Computed values

(NO2)Cu2F5 [No. 15] by HSE06 => calculated Eg 3.50 eV